First-principles data

Li2AgAuPd2O4 (space group Pmm2), 1 + 1 superlattice / PBE / mass density 7.692 g/cc / ⟨dNN⟩ 2.072 Å / lattice parameter along the a axis 3.006 Å / b lattice parameter 4.440 Å / unit cell dimension c 9.633 Å / average distance from Ag to its 2 nearest neighbors 2.243 Å
CsLaHfZrO6 (space group Cm, No. 8), SL with (m, n) = (1, 1) / PBE / mass density 7.131 g/cc / ⟨dNN⟩ 2.212 Å / lattice parameter along the a axis 5.976 Å / b lattice parameter 5.925 Å / unit cell dimension c 8.384 Å / conventional-cell β 90.00 deg
MnNF (space group Cmmm, No. 65) / PBEsol / mass density 4.736 g/cc / ⟨dNN⟩ 1.903 Å / lattice parameter along the a axis 6.107 Å / b lattice parameter 6.989 Å / unit cell dimension c 2.889 Å / average distance from Mn to its 6 nearest neighbors 1.961 Å
AlGa2P3 (space group P3m1, No. 156) / PBEsol / mass density 3.550 g/cc / ⟨dNN⟩ 2.357 Å / lattice parameter along the a axis 3.853 Å / unit cell dimension c 9.436 Å / average distance from Al to its 4 nearest neighbors 2.362 Å